First-principles data

According to HSE, Au3 Cu4 Rh1 [I4/mmm, #139] has a lowest zone-centre optic mode frequency (negative when imaginary) of 78.16 cm-1.
According to DFT-LDA, Ag1 S1 Sc1 Te1 [I2_12_12_1, #24] has a volume of 26.7 Å³/atom.
According to r²SCAN, Hg2 P4 Sr3 [C2/m, #12] (+3% biaxial strain in the (010) plane) has a lattice parameter a of 16.67 angstrom, a unit-cell parameter b of 4.316 angstrom, a lattice constant c of 7.021 angstrom, a ρ of 5.603 g/cm3, a ⟨dNN⟩ of 2.719 angstrom and a distance from phosphorus to the closest atom in its first coordination shell of 2.248 angstrom.
According to WC+SOC, ordered In0.5Al0.5P0.5As0.5 [Pmm2, #25] has a computed energy gap of 0.96 eV.